DFT results

r²SCAN molecular dynamics predicts that one impact of a neutral 15 eV He atom on pristine tungsten (100) surface (incident along the normal, on a line that passes 1.29 Å from W at the top and 1.64 Å from W at the top, slab at 0 K) (remark: not checked against measurements; one trajectory, not a mean) has a kinetic energy of the reflected He of 11.54 eV, a share of its energy that the reflected He keeps of 76.9 %, an exit angle of the reflected He (from the normal) of 38 degrees and a scattering angle of the reflected He (from its incident direction) of 142 degrees.